Calculated properties

| crystal | space group | system | theory | remark | solute-vacancy binding energy (positive if they attract) [eV] |
|---|---|---|---|---|---|
| AlTi2C | P63/mmc, hexagonal | vacancy-mediated migration of Rh, substituting for Al, as a complex with a vacant Al site | RPBE on r2SCAN geometries | not checked against measurements | 0.23 |